Simulation summary

DFT (r2SCAN) run on ScNi2Zn in Fm-3m, cubic finished: spectral bandwidth of optical hyperbolicity = 0.00 eV, CIELAB chroma = 4, L* colour parameter = 75, redness (a*) = 4, b* color value (+ yellow, − blue) = -1, minimum plasma energy over polarizations = 6.16 eV
r2SCAN with independent particles and HSE06's gap, at long wavelengths run on GaRhO3 in R-3, rhombohedral, gap: HSE06, wavelength: 589, thickness: 500 finished: zero-frequency IPA refractive index n(0) = 2.38, static birefringence Δn (IPA) = 0.051
DFT-PBEsol run on TlPb2Bi in P4/mmm, tetragonal finished: full-QHA αV/3 at 300 K (PBEsol) = 35.5 ×10⁻⁶ K⁻¹, degree of compensation of positive thermal expansion by NTE modes at T = 300 K, calculated with PBEsol = 0.0 %
DFT (r2SCAN) run on TlSeH in I4/m finished: electron effective mass = 0.29 m₀
DFT (r2SCAN) run on Y3Bi5O12 in I-43m finished: ΔEf = -2.3 eV per atom
r2SCAN+D4 run on ZnSi3As2 in I-4m2, tetragonal finished: calculated smallest direct gap = 0.15 eV
HSE06 with spin-orbit coupling run on CaGe3HCl5 in P3m1, trigonal finished: calculated VBM–CBM gap = 1.7 eV
r2SCAN with the coupling to phonons run on Tc2BeSi2 in I4/mmm, tetragonal finished: γ (r2SCAN) = 23.13 mJ/(mol K²)
DFT (r2SCAN) run on Sr2IrPb6 in Fm-3m, cubic finished: total magnetic moment per atom = 0.0 Bohr magnetons per atom
DFT (r2SCAN) run on Na3MoN3 in Cc, monoclinic finished: calculated density = 3.26 g/cm3, signed distance to the hull of all other phases (positive above) = -57 meV per atom, E_coh per atom = 3.86 eV per atom
r2SCAN+rVV10 run on NaBiS2 in I41/amd, tetragonal finished: total magnetic moment per atom = 0.0 Bohr magnetons per atom
DFT (r2SCAN) run on SnGeS2 in R3m finished: static dielectric constant ε0 = 10